First-principles data

MACE-MPA-0 (machine-learned potential) run on triclinic TaNbW2Mo8 (space group P-1), +2.4% (100) biaxial strain, out-of-plane dimension fixed finished: strain-induced change in total energy = 37.22 meV/atom, average in-plane stress (σ_xx + σ_yy)/2 (tensile > 0) = 14.28 GPa
PET-MAD-S 1.6 (machine-learned potential) run on scheelite CaWO4, under +2.25% shear between [001] and [110] finished: strain-induced change in total energy = 0.720 meV/atom, shear stress σ_s = 0.774 GPa
PBEsol run on InGaB2N4 (space group Amm2), +2.4% uniaxial strain along [010] finished: strain-induced change in total energy = 5.031 meV/atom, uniaxial stress (tension positive) = 7.050 GPa
r2SCAN+D3(BJ) run on rhombohedral InGaSSe (space group R3m), under biaxial strain of -3% in the (0001) plane finished: strain-induced change in total energy = 17.04 meV/atom, average in-plane stress (σ_xx + σ_yy)/2 (tensile > 0) = -3.743 GPa
PBEsol run on Rb3TlCl4 (space group I4/mmm), +3% biaxial strain in the (100) plane, other dimensions held finished: strain-induced change in total energy = 8.020 meV/atom, average in-plane stress (σ_xx + σ_yy)/2 (tensile > 0) = 1.139 GPa
PET-OMAD-S (machine-learned potential) run on Si3C2 (space group Cm), -1.6% biaxial strain in the (001) plane finished: strain-induced change in total energy = 4.415 meV/atom, average in-plane stress (σ_xx + σ_yy)/2 (tensile > 0) = -3.547 GPa
HISS run on B20 CoSi (space group P213), -1.5% [111] uniaxial strain finished: strain-induced change in total energy = 2.487 meV/atom, uniaxial stress (tension positive) = -5.513 GPa
LAK run on tetragonal PdO, +3% [001] uniaxial strain finished: strain-induced change in total energy = 6.703 meV/atom, uniaxial stress (tension positive) = 5.661 GPa